Computed values

Q: What does LAK on r²SCAN geometries give for an O atom (bonded to 3 In and 1 Zn; 2.71 Å from the defect) at an O vacancy (charge 0; the missing O was bonded to 3 In and 1 Zn; nearest metals In at 1.7 Å, Zn at 1.7 Å, In at 2.3 Å, In at 2.6 Å and Ga at 3.6 Å) in amorphous InGaZnO4 (remark: such values missed their lab check; a learned potential made the glass)?
A: The quadrupole coupling C_Q of ¹⁷O is 2.57 MHz.